{"compound": "ferroelectric orthorhombic HfO₂", "system": "substitutional nitrogen on the oxygen site complexed with interstitial hydrogen (N_O–Hᵢ), charge -1, spin 1/2, on the O site with 3 Hf at a mean 2.10 Å, about C1 symmetry, nucleus: Hf with 7 O at 2.06 to 2.26 Å, with the most spin", "method": "PBEsol on HSE06 geometries", "remark": "hardly checked against measurements for such a metal; this charge is never the stable one; the electron may be partly the host's own; the orbital term is left out, and may be large; the isotropic part lacks core polarization", "isotropic ¹⁷⁷Hf hyperfine coupling a [MHz]": 4.09, "axial ¹⁷⁷Hf hyperfine coupling b (A∥ = a + 2b) [MHz]": 8.60}